Calculated properties

DFT-PBEsol predicts that Al2Ga4P5Sb in Cm (+1.6% biaxial strain in the (010) plane) (remark: doubtful) has an effective mass of electrons of 0.32 m₀.

DFT (r2SCAN) predicts that boron nitride (BN) in P6_3/mmc (+2.4% biaxial strain in the (0001) plane) has an effective mass of electrons of 0.57 m₀.

GLLB-SC gives PbSi2N4 in Pm (at 10 GPa) an effective mass of electrons of 0.40 m₀.

DFT-PBE predicts that MgGeP2 in I-42d (on the lattice of MgSiP2) has an effective mass of electrons of 0.36 m₀.